DFT results

Compound; System; Theory; Shortest Fe-Fe distance within the cluster [Å]; Shortest distance to a surface Co atom [Å]; Net Bader charge on the cluster [e]; Net Hirshfeld spin moment on the cluster [μB]; Adhesion energy against the free cluster frozen in this shape (positive if bound) [eV]
cluster of 2 iron atoms on adsorbate-free CoSi2(111) whose surface is a Si-Co-Si trilayer; lowest flat-lying form; r2SCAN+rVV10; 2.41; 2.23; 0.59; 5.7; 7.63